Calculated properties

Zr2NiGe2 in C2/m by r²SCAN -> ratio of the second-largest to the largest principal plasma energy 0.91, flat-surface solar absorptance 48 %, daylight transmittance at a film thickness of 10 nm 25 %, −ε1/ε2 at 633 nm 0.00, spectral reflectance at 633 nm 52 %, reflectance difference between polarizations at 633 nm 4 points
Cd4BeSe5 in I-4 by Boltzmann equation in r²SCAN -> ratio of coherence conductivity κc to total lattice thermal conductivity κL at 300 K (BTE with the r2SCAN functional) 2.23 %, max-to-min anisotropy ratio of the phonon thermal conductivity at 300 K from r²SCAN BTE calculations 1.19, lowest directional κL at 300 K (r2SCAN, phonon BTE) 3.79 W m-1 K-1, mean ratio of phonon line width to phonon frequency at 300 K (DFT-BTE, r2SCAN) 1.38 %, lattice thermal conductivity (κxx + κyy + κzz)/3 at 300 K (r2SCAN, BTE) 4.27 W m-1 K-1
Cr3(P2O7)2 in P-1 by HSE -> phonon mean free path at 50% cumulative lattice thermal conductivity at 300 K (BTE, HSE06) 84.7 nm, fraction of the scattering of heat-carrying phonons arising from four-phonon (4ph) processes in an HSE06 Boltzmann transport calculation at 300 K 11.7 %
rhombohedral Cu3Cr3Te8 in R-3m by r²SCAN -> magnetic moment per atom 0.00 μB/atom